With GW (G0W0@PBE), we obtain for zinc blende aluminum phosphide (space group F-43m) ([110]–[001] shear strain: +2.25%) a calculated E_g (direct) of 4.233 eV. Measurements on unstrained AlP (cubic, F-43m) find a smallest direct gap of 3.6 eV (4.2 K, at Γ point).
Calculations on Cu2FCl (space group P4/mmm) with r²SCAN yield a calculated energy gap of 0.19 eV.
With MACE-MPA-0 (machine-learned potential), we obtain for VWO5 (space group Amm2) (remark: without LO-TO splitting) a highest optical phonon frequency at Γ of 805 1/cm.
Calculations on ZnHgS2 (space group P3m1) with PET-OMat-S (machine-learned potential) yield a softest optical mode frequency at q = 0 (negative if unstable) of 44.19 1/cm.